vacant O site with nitrogen introduced, located close to where amorphous Al2O3 meets the (001) face of bixbyite In2O3, site in bixbyite In2O3, depth 4.7 Å, origin at interface 1 | DFT-HSE06 (remark: one site in one model; shallow levels aren't counted; the defect moves or rebonds away from this site; includes a wider rearrangement of the stack; a more oxidized form may be more stable) | charge state of lowest formation energy with E_F at the VBM of In2O3 in the bixbyite structure 4 e